DFT results

We ran DFT-PBEsol on Ta$_{4}$CN (P312, #149) (+0.8% (11-20) biaxial strain) and found that its N(E) within ~0.4 eV of E$_{F}$ is 0.325 states/eV per atom, its total energy per atom referenced to zero strain is 2.465 meV atom⁻¹ and its mean in-plane normal stress in the tension-positive convention is 3.857 GPa.

We ran DFT-r2SCAN on Ti2NbAlC2 (P3m1) (at 9 GPa) and found that its N(E) within ~0.4 eV of E$_{F}$ is 0.295 states/eV per atom.

We ran rev-vdW-DF2 on AlP$_{2}$N$_{3}$ (C2/m, #12) (-0.5% (001) biaxial strain) (remark: doubtful) and found that its N(E) within ~0.4 eV of E$_{F}$ is 0.168 states/eV per atom.

We ran DFT-PBEsol on the cobalt hafnium silicide Co$_{4}$Hf$_{4}$Si$_{7}$ (I4/mmm, #139) (uniaxial [001] strain of +2%, laterally clamped) and found that its N(E) within ~0.4 eV of E$_{F}$ is 0.473 states/eV per atom and its uniaxial stress σ (positive in tension) is 7.155 GPa.

We ran DFT (LDA) on the titanium molybdenum tantalum sulfide TiMo$_{2}$TaS$_{8}$ (P3m1, #156) and found that its N(E) within ~0.4 eV of E$_{F}$ is 0.283 states/eV per atom.

When spinel CuRh$_{2}$Se$_{4}$ is calculated with DFT (LDA), the N(E) within ~0.4 eV of E$_{F}$ is 0.452 states/eV per atom.

When the hafnium tungsten nitride HfW$_{7}$N$_{8}$ (Cmmm, #65) is calculated with DFT-PBEsol, the N(E) within ~0.4 eV of E$_{F}$ is 0.503 states/eV per atom.

When In$_{3}$B$_{5}$N$_{8}$ (P3m1, #156) is calculated with DFT-r2SCAN, the N(E) within ~0.4 eV of E$_{F}$ is 0.244 states/eV per atom.

We ran DFT-PBEsol on intermetallic Fe$_{3}$Sn (Fm-3m, #225) (collinear AFM, moments changing sign from one (110) plane to the next) and found that its N(E) within ~0.4 eV of E$_{F}$ is 1.222 states/eV per atom, its maximum local spin moment is 2.435 μ_B and its ΔE relative to the FM-initialized calculation is 140.3 meV per Fe atom. In the lab, Fe3Sn (D0_19, P63/mmc) shows an ordered moment of 2.27 μB (for Fe, 77 K).

We ran DFT-r2SCAN on ThP$_{2}$C (R-3m, #166) (constrained to the ThB$_{2}$C lattice) and found that its N(E) within ~0.4 eV of E$_{F}$ is 0.365 states/eV per atom.

We ran DFT-PBEsol on intermetallic MoRuNi$_{2}$ (Pmmm, #47) and found that its N(E) within ~0.4 eV of E$_{F}$ is 1.213 states/eV per atom.

When NbW$_{2}$CN$_{2}$ (P3m1, #156) (pressurized to 8 GPa) is calculated with DFT-PBE, the N(E) within ~0.4 eV of E$_{F}$ is 0.515 states/eV per atom.